decomposition of CH$_{3}$CH$_{2}$CH* into CH$_{3}$CH$_{2}$C* and H* over the Mo/Si-terminated (110) facet of MoSi$_{2}$ in its tetragonal phase; RPBE//rev-vdW-DF2; energy barrier for the surface reaction from the adsorbed initial state 0.18 eV
monoclinic Ga$_{2}$O$_{3}$, Mg$_\text{Ga}$–S$_\text{O}$ complex, global-minimum configuration found for each charge state; DD-r²SCAN (remark: not checked against measurements); (+/3+) thermodynamic transition level above the valence band edge 2.32 eV; linear pressure coefficient of ε(+3/+1) − E$_{VBM}$ -14 meV/GPa; ∂(E$_{CBM}$ − ε(+3/+1))/∂P 59 meV/GPa
O vacancy with 2 added F atoms near the amorphous HfO$_{2}$/amorphous Al$_{2}$O$_{3}$ interface, 0.1 angstroms inside the Al$_{2}$O$_{3}$ (amorphous) from interface 1; HSE06 hybrid DFT (remark: one site in one model; its depth differs with its charge); net spin magnetic moment in charge state +2 0.00 μB
vitreous Zn$_{2}$SiO$_{4}$, reaction Zn-O + H2 → Zn-H + H-O of one molecule with one Zn-O bond, for one 3.4 Å bond chosen for a low-energy transition state, attacked Zn bonded to 3 O, leaving O bonded to 1 Si and 1 Zn at 107° and 120° to that bond; transition-state theory on r²SCAN+rVV10 (remark: not checked against measurements; a learned potential made the glass; other bonds change too; reducing the cations instead may be far more favourable; the attacked bond doesn't fully break; no tunnelling or back reaction); decadic logarithm of the kinetic prefactor in s⁻¹ with the zero-point vibrational term at 25 °C 12.6; decadic logarithm of the kinetic prefactor in s⁻¹ with the zero-point vibrational term at 400 °C 12.3; decadic logarithm of the kinetic prefactor in s⁻¹ with the zero-point vibrational term at 900 °C 12.1
Si$_{2}$N$_{2}$O, recoiling Si atom, sinoite-type, c < b < a setting, N_3O_1 site, 200-atom supercell, 0 K, PKA direction ~3° from [$\bar{1}$00], 15° from a nearest-neighbour bond direction, impact parameter 0.2 Å to the Si atom 3.1 Å ahead, one run with a 27.1 eV PKA; r2SCAN meta-GGA (remark: not checked against measurements); highest potential energy of any trajectory frame, referenced to the ideal crystal 21.45 eV
aqueous reaction Si(OH)3(N(CH3)(SiH3)) + H3PO4 → SiH3(NHCH3) + Si(OH)3(OP(O)(OH)2), 1 M undissociated species in pure water, implicit solvent only; DLPNO-CCSD(T)/CBS//B3LYP-D4 plus ωB97M-V/SMD solvation (remark: checked against only a few measurements); reaction Gibbs energy Δ$_{r}$G at 25 °C -37.5 kJ/mol
gaseous IrO4, name: iridium tetroxide; binary-encounter-Bethe (BEB) theory on G0W0 levels//ωB97X-D3(BJ) (remark: not checked against measurements); total electron impact ionisation cross-section at 12 eV 0.0686 Å²; total electron impact ionisation cross-section at 15 eV 0.665 Å²; total electron impact ionisation cross-section at 20 eV 2.49 Å²; total electron impact ionisation cross-section at 30 eV 5.68 Å²; total electron impact ionisation cross-section at 50 eV 8.94 Å²; total electron impact ionisation cross-section at 70 eV 10.1 Å²
CF$_{3}$C(O)O* → CF$_{3}$CO* + O* on Ir(100); rev-vdW-DF2 (remark: this method missed its lab check); energy barrier for the surface reaction from the adsorbed initial state 0.53 eV
bare CoSi2(111), ending in a Si-Co-Si trilayer, ordered monolayer of the thiol C10H5F17S (R-SH → RS* + ½ H2, R = 1H,1H,2H,2H-perfluorodecyl), grafting density 2.73 molecules/nm², 1 per simulation cell; r²SCAN+rVV10 on rev-vdW-DF2 geometries (remark: not checked against measurements); average reaction energy per adsorbate (uncoated surface and gas as reference, negative = favourable) -2.36 eV; work function Φ of the uncoated substrate 5.34 eV
hydroxylated α-cristobalite SiO$_{2}$(101) (single silanols, 4.9 OH/nm²), O atom (in C7H17HfN2O2; bonded to C and Hf; one of 2 alike) of the adsorbed product of the step O-Hf(NEtMe)3* + HCOOH → O-Hf(NEtMe)2(O2CH)* + HNEtMe (earlier: Hf(NEtMe)4 binds at O-H and loses NEtMe as HNEtMe), adsorbate coverage of 0.61 per nm²; PBEsol ΔSCF on r²SCAN+rVV10 geometries (remark: its lab check passed, but had no case like this; the product may have lower forms; less sure, as electrons probably drifted into a level that the hole pulls down); E$_{B}$(O 1s) (adsorbate-free surface E$_{vac}$ = 0, calibrated to one experimental line) 538.47 eV; XPS chemical shift of O 1s from the substrate component 0.53 eV
amorphous In-Ga-Zn oxide (In:Ga:Zn = 2:1:2), O atom (bonded to 2 In and 1 Ga; 3.82 Å from the defect) at interstitial H (charge -1; as H on metal; nearest metals Ga at 1.7 Å, In at 1.8 Å, Zn at 3.0 Å, In at 3.0 Å and Zn at 3.1 Å); HSE06 on r²SCAN geometries (remark: such values missed their lab check; a learned potential made the glass; usually not the lowest form at this charge; includes a lasting rearrangement of the glass); oxygen-17 quadrupolar coupling C_Q 5.27 MHz
unmodified ruthenium (0001), ordered monolayer of the carboxylic acid C19H38O2 (R-COOH → RCOO* + ½ H2, R = octadecyl), grafting density 4.54 molecules/nm², 2 per simulation cell; optB88-vdW on rev-vdW-DF2 geometries (remark: this kind of calculation missed its lab check; such changes were mostly too negative; noisy by about 0.05 eV); change in work function after coating (Δφ) -1.59 eV